Simulation summary

When the neutral point defect Va_S in AgFeS2 (I-42d, no. 122) (40-site supercell, all Δμ = 0 relative to the elemental phases) is calculated with DFT (PBEsol), the energy of formation is 2.48 eV.
When the point defect In_Cd (site 1 of 3) in Mg2Cd3ZnS6 (P3m1, no. 156) (1 out of 12) is calculated with r2SCAN+rVV10, the ΔE_sub is 1.23 eV.
We ran PET-OMat-S (machine-learned potential) on YLu3Cu4C4 (I-42m, no. 121) and found that its transverse acoustic velocity vT in polycrystalline form is 2.692 km s⁻¹ and its θD from elastic constants is 360.4 K.
When the point defect P_C (site 1 of 3) in Zr8C5N3 (R-3m, no. 166) (10% P-doped) is calculated with r2SCAN meta-GGA, the a-axis length is 6.654 Å, the unit cell dimension c is 16.32 Å, the mean dopant–neighbour distance over the 6 closest atoms is 2.475 Å and the relative variation of the volume per atom is 2.629 %.
When the (100) surface of CoPdNi2 (I-4m2) (3.6 Å film) is calculated with HSE06 hybrid DFT, the calculated E_gap is 0.00 eV.
When the neutral point defect Va_W (next to 3 Hf, 12 V and 1 W) in HfV8W3 (P3m1, no. 156) (calculated in a cell of 36 atoms) is calculated with HISS, the electronic DOS in a window of about ±0.4 eV centered on the Fermi energy is 0.582 states/eV per atom.
When the point defect Mo_Y in YB4 (P4/mbm, no. 127) (1 out of 8) is calculated with r2SCAN+SOC, the electronic DOS in a window of about ±0.4 eV centered on the Fermi energy is 0.151 states/eV per atom.
When Rb2AsP2 (Fmmm, no. 69) is calculated with B1WC, the calculated largest gap near EF is 1.446 eV and the calculated HOMO-LUMO energy gap ΔEHL is 1.446 eV.
We ran DFT (PBEsol) on the (100) facet of TiV6Mn2 (C2/m, no. 12) (t_film = 8.8 Å) and found that its electronic DOS in a window of about ±0.2 eV centered on the Fermi energy is 1.294 states/eV per atom.
When C substituting for O (next to 2 Mg and 2 Ti) in karrooite (MgTi2O5) (Cmcm) (1 in 30) is calculated with DFT (PBEsol), the ΔE_sub is 9.26 eV.
When the (100) facet of Pt4CuGa (C2/m, no. 12) (t_film = 11.0 Å) is calculated with r2SCAN+SOC, the electron work function is 5.57 eV.
We ran mTASK on the point defect Cd_Au in Sc3PtAu2In3 (P31m, no. 157) (1 out of 6) and found that its electronic DOS in a window of about ±0.4 eV centered on the Fermi energy is 0.329 states/eV per atom.